First-principles data

r2SCAN run on monoclinic Au1 Cu1 Rb2 Te2 (space group C2/m) finished: ΔE_f = -0.8 eV atom⁻¹
MACE-MPA-0 (machine-learned potential) run on tetragonal cadmium metaborate (CdB2O4) (space group I4/m) finished: ΔE_f = -2.1 eV atom⁻¹
SevenNet-0+D3(BJ) (machine-learned potential) run on tetragonal Cd2 S1 Se3 Zn2 (space group P-421m) finished: ΔE_f = -0.6 eV atom⁻¹
PBEsol run on rhombohedral Ge4 Mo1 Ru3 (space group R3) finished: ΔE_f = -0.3 eV atom⁻¹
PBEsol run on tetragonal Cd4 Ge2 La2 Rh1 (space group I4/mmm) finished: ΔE_f = -0.4 eV atom⁻¹
HSE06 run on delta-potassium hexafluoroaluminate, starting from the Immm structure finished: ΔE_f = -3.3 eV atom⁻¹ [expt.: K3AlF6 (I41/a): formation enthalpy = -3.45 eV/atom (298 K)]
PBEsol run on tetragonal Cl10 Li1 Na1 Sn4 (space group I422) finished: ΔE_f = -1.2 eV atom⁻¹
r2SCAN run on orthorhombic Au1 Fe2 Ni4 (space group Imm2) finished: ΔE_f = 0.0 eV atom⁻¹
r2SCAN run on tetragonal Co4 Ru1 (space group I4/m) (remark: doubtful: it includes the strain energy of another functional's geometry) finished: ΔE_f = 0.2 eV atom⁻¹
LDA run on triclinic In1 Li7 (space group P-1) finished: ΔE_f = -0.2 eV atom⁻¹
LDA run on triclinic C7H6N4O (space group P-1) (remark: doubtful: it includes the strain energy of another functional's geometry) finished: ΔE_f = 0.0 eV atom⁻¹
PET-OMAD-S (machine-learned potential) run on trigonal As2 Ga2 In1 Sb1 (space group P3m1) finished: ΔE_f = -0.2 eV atom⁻¹
rev-vdW-DF2 run on monoclinic Cd1 Mg2 O6 Sn3 (space group Cm) finished: ΔE_f = -1.8 eV atom⁻¹
SevenNet-0 (machine-learned potential) run on cubic Li2 Sn1 Zn1 (space group F-43m) finished: ΔE_f = -0.3 eV atom⁻¹
SCAN run on cubic O1 Pb1 Sc3 (space group Pm-3m) finished: ΔE_f = -1.6 eV atom⁻¹
vdW-DF-cx run on tetragonal Cu1 Ga4 Ni2 Pt1 (space group P4mm) (remark: doubtful: it includes the strain energy of another functional's geometry) finished: ΔE_f = -0.3 eV atom⁻¹
rMS-RPBEl run on tetragonal P1 Pt5 Sc1 (space group P4/mmm) finished: ΔE_f = -0.9 eV atom⁻¹
LDA run on tetragonal Ba1 Pd2 Sb2 (space group I4/mmm) finished: ΔE_f = -0.8 eV atom⁻¹
r2SCAN run on tetragonal S1 Sb2 Sr4 (space group I4/mmm) finished: ΔE_f = -1.5 eV atom⁻¹
r2SCAN run on monoclinic C4 Ti1 V2 W1 (space group C2/m) finished: ΔE_f = -0.6 eV atom⁻¹
r2SCAN run on orthorhombic Al5 Mo1 Ti6 (space group Cmmm) finished: ΔE_f = -0.4 eV atom⁻¹
PBEsol run on tetragonal B2 Fe1 Ir1 Sc1 (space group I-4m2) finished: ΔE_f = -0.6 eV atom⁻¹
SevenNet-0 (machine-learned potential) run on monoclinic Cs2 F4 O2 Pu1 (space group C2/m) finished: ΔE_f = -2.9 eV atom⁻¹
PBEsol run on rhombohedral Cu6 Sn1 (space group R-3m) finished: ΔE_f = 0.0 eV atom⁻¹